DFT results

[r²SCAN+rVV10] CsSrCl3 in P4/mbm: bulk over shear modulus = 2.32, longitudinal sound speed = 3.48 km/s, transverse sound speed = 1.82 km/s, mean sound speed = 2.04 km/s, Debye temperature = 186 K, minimum lattice thermal conductivity = 0.37 W/(m K)
[DFT-r2SCAN] Dy7Co4InGe12 in P4/m, No. 83: mean Bader basin volume (Dy) = 16.6 Å³, mean Bader basin volume (Co) = 13.9 Å³, mean Bader basin volume (In) = 26.2 Å³, mean Bader basin volume (Ge) = 20.5 Å³